First-principles data

Task: estimate the r2SCAN result for the orthorhombic La2TiN3(201) surface (Cmcm) (remark: perhaps lowered by a distortion).
Answer: specific surface energy 0.91 J m-2

Q: What does r2SCAN give for the monoclinic LiCaFeN2(011) surface (P21/c)?
A: The specific surface energy is 1.20 J m-2.

Q: What does r2SCAN give for tetragonal NbCuGe (P4/nmm)?
A: The magnetic moment per atom is 0.00 Bohr magnetons per atom.

Task: estimate the HSE06 result for rhombohedral Ca3FeRhO6 (R-3c).
Answer: calculated E_gap 2.81 eV